DFT results

Crystal  Space group  Case  Functional  Remark  Substitution energy E_sub [eV]
Heusler MnCo2Si  -  substitutional As on the Mn site, 1/8 substitution  GGA-PBEsol  -  1.20
hafnium triselenide  P21/m  substitutional Y on the Hf site, 1/8 substitution  optB88-vdW  doubtful: it includes the strain energy of another functional's geometry  -0.23
kesterite-type Cu2ZnGeTe4  -  substitutional In on the Zn site, 1/4 substitution  HSE  doubtful: it includes the strain energy of another functional's geometry  0.86
Sr2Au4ZnSi3  C222  substitutional Sn on the Si site (5-fold site), 1/9 substitution  GGA-PBEsol  -  -0.07
Mg2TiRh4In  P4/mmm  Sn substituting for In, 1 in 4  MACE-MPA-0 (machine-learned potential)  -  -0.38
PdAl  P213  As substituting for Pd, 1 in 16  HSE  doubtful  2.88
Sr2CaCu2  P4/mbm  substitutional Y on the Ca site, 1/6 substitution  PET-MAD-S 1.6 (machine-learned potential)  -  0.33
Pd25Ge9  P-3  substitutional Pt on the Pd site (next to 3 Ge and 9 Pd), 1/25 substitution  HSE  doubtful: it includes the strain energy of another functional's geometry  0.21
La4MnOSe6  P63mc  Sr substituting for La (site 1 of 2), 1 in 8  r²SCAN  -  1.66
Ga7N3As4  R3  substitutional P on the N site, 1/6 substitution  HSE  -  -0.59
MgSc2In  Cmcm  Pb substituting for In, 1 in 12  PET-MAD-S 1.6 (machine-learned potential)  -  0.15
Nb4AuSiC2  P-6m2  substitutional P on the C site, 1/8 substitution  GGA-PBEsol  -  1.04
CaF2-type nickel disilicide  -  substitutional Ir on the Si site, 1/16 substitution  MACE-MPA-0 (machine-learned potential)  -  -0.32
NaBa2O6I  I4/mmm  substitutional S on the O site, 1/18 substitution  GGA-PBEsol  -  2.86
YAu4  C2/m  Cd substituting for Au, 1 in 24  r2SCAN+SOC  doubtful: it includes the strain energy of another functional's geometry  0.14
Pd5Cu3  Cmmm  Au substituting for Cu (next to 2 Cu and 10 Pd), 1 in 12  r2SCAN+SOC  doubtful: it includes the strain energy of another functional's geometry  0.05
ordered In0.2Ga0.8N  Cm  substitutional Si on the Ga site (site 3 of 4), 1/12 substitution  GGA-PBEsol  -  -0.53
ordered Cd0.125Zn0.875Te  P3m1  substitutional In on the Zn site (site 5 of 7), 1/21 substitution  GGA-PBEsol  -  1.16
CuHf2Bi3  P-4m2  substitutional Hg on the Cu site, 1/4 substitution  r²SCAN  -  -0.18
TiTaCr4  F-43m  substitutional Hf on the Ti site, 1/4 substitution  TM  -  0.11
Y10Ga3Bi3  P-62m  substitutional Lu on the Y site (next to 3 Bi, 2 Ga and 10 Y), 1/20 substitution  SOGGA11  doubtful: it includes the strain energy of another functional's geometry  0.26
Sc6P2Te3S  P-1  substitutional N on the P site, 1/6 substitution  SG4  -  0.37
K2AgSb  Cmcm  Zn substituting for Ag, 1 in 8  HSE  doubtful: it includes the strain energy of another functional's geometry  1.00
InGa2P2As  Pmm2  substitutional Si on the As site (next to 4 Ga), 1/4 substitution  MACE-MPA-0 (machine-learned potential)  -  1.08
CaAg2GaS4  I-42m  substitutional P on the S site, 1/16 substitution  r2SCAN+D3(BJ)  doubtful: it includes the strain energy of another functional's geometry  1.95
Ru2Co  P-3m1  substitutional Fe on the Ru site, 1/18 substitution  r2SCAN+rVV10  doubtful: it includes the strain energy of another functional's geometry  -0.13
ScGa3Al3N7  Cm  Zn substituting for Al (site 2 of 3), 1 in 9  DFT-LDA  doubtful: it includes the strain energy of another functional's geometry  4.54
β′-Mg9Si5  -  substitutional Pb on the Si site (site 3 of 3), 1/10 substitution  r²SCAN  -  0.20
filled β-Mn-type Mo3Ni2N  -  substitutional S on the N site, 1/4 substitution  HSE  -  2.58
CdZn3Te4  P-4m2  Bi substituting for Te (next to 2 Cd and 2 Zn), 1 in 16  r²SCAN  doubtful  1.94
SrCa2Pd2  P4/mbm  substitutional Au on the Pd site, 1/12 substitution  SCAN+rVV10  doubtful: it includes the strain energy of another functional's geometry  -0.63
Al2C  P-3m1  Sn substituting for Al, 1 in 18  PET-OMat-S (machine-learned potential)  -  1.71